First-principles data

DD-PBE0 on HSE06 geometries predicts that S on O's site next to Ti on Hf's site in monoclinic HfO2 in P21/c (charge -2, spin 1, on the O site with 3 Hf at a mean 2.08 Å, about C1 symmetry) has a combined contribution of all hafnium atoms to the net spin magnetisation of 0.14 electrons, a combined contribution of all oxygen atoms to the net spin magnetisation of 0.27 electrons, a combined contribution of all sulfur atoms to the net spin magnetisation of 0.03 electrons and a combined contribution of all titanium atoms to the net spin magnetisation of 1.56 electrons.